We ran HSE06 on a vanadium substitutional on hafnium in barium hafnium oxide Ba4Hf3O10 (space group I4/mmm, tetragonal) (4e Wyckoff site, (x, y, z) = (0, 0, 0.14)) and found that its E(+/0) - E_VBM is 1.59 eV, its E_CBM - E(+/0) is 3.60 eV, its E(0/-) - E_VBM is 2.80 eV, its E_CBM - E(0/-) is 2.39 eV, its E(-/2-) - E_VBM is 4.05 eV and its E_CBM - E(-/2-) is 1.13 eV.
When a europium substitutional on strontium in barium strontium tungsten oxide Ba2SrWO6 (space group R-3, rhombohedral) is calculated with r2SCAN with HSE06 band edges (remark: Its formation energy is below zero at every Fermi level, so either the crystal takes up this defect in bulk, or a competing phase that would limit it isn't listed), the E(3+/2+) - E_VBM is 1.04 eV, the E_CBM - E(3+/2+) is 3.40 eV, the E(2+/+) - E_VBM is 1.31 eV, the E_CBM - E(2+/+) is 3.12 eV, the E(+/0) - E_VBM is 3.21 eV and the E_CBM - E(+/0) is 1.23 eV.
When a complex of a gallium vacancy and fluorine in an interstitial position in wurtzite GaN is calculated with HSE06 (remark: v_Ga–F_i(0) can rearrange into a lower defect; v_Ga–F_i can rearrange into a lower defect), the E(+/0) - E_VBM is 1.10 eV, the E_CBM - E(+/0) is 2.09 eV, the E(0/-) - E_VBM is 1.58 eV and the E_CBM - E(0/-) is 1.62 eV.
When Cu vacancy in CuIn2PS2 (space group I-4m2) is calculated with HSE06, the E(0/-) - E_VBM is 0.05 eV and the E_CBM - E(0/-) is 0.93 eV.